Computed values

(1 1 0)-oriented Ni<sub>6</sub>Sc<sub>3</sub>Ge<sub>2</sub> surface (Im-3m, no. 229) by the study of adsorption in HSE06+D4 (starting from r²SCAN's structures) (remark: on one of two sides that nearly tie) → energy of adsorption of CH<sub>3</sub> from the D4-corrected HSE06 hybrid functional -0.54 eV, hydrogen adsorption energy minus CH<sub>3</sub> adsorption energy from HSE06 with the D4 dispersion correction -0.99 eV
(01-12)-oriented CuGePS surface (R3m, no. 160) by r²SCAN → surface energy 0.7 J m⁻²
(1 0 0)-oriented Co<sub>5</sub>Mn<sub>6</sub>Ge surface (Imm2, no. 44) by r²SCAN → surface energy 2.2 J m⁻²
zinc-blende CoO by r²SCAN+U → shear modulus G 37 GPa, tensile modulus 102 GPa [measured: CoO (Fm-3m): Young's modulus = 170 GPa (before the drop near the Néel temperature); CoO (cubic, Fm-3m): shear modulus = 70 GPa (293 K, polycrystal average from single-crystal data)]
SnBaO<sub>3</sub> (C2/c, no. 15) by r²SCAN → bulk modulus B 52 GPa [measured: SnBaO3 (cubic, Pm-3m): bulk modulus = 146 GPa (ceramic)]
Sc6Zr2O (C2/m) by r²SCAN → crystallographic density D<sub>x</sub> 4.05 g/cc, energy relative to the most stable decomposition products 59 meV per atom, E<sub>coh</sub> per atom 4.93 eV atom⁻¹, D(E<sub>F</sub>) 1.09 per eV per atom
PbSe<sub>2</sub> (I4/mcm, no. 140) by GGA-PBEsol → crystallographic density D<sub>x</sub> 7.72 g/cc, energy relative to the most stable decomposition products 39 meV per atom, D(E<sub>F</sub>) 0.07 per eV per atom
GaPd<sub>2</sub>Ca<sub>2</sub> (C2/c, no. 15) by r²SCAN → shear modulus G 30 GPa, tensile modulus 78 GPa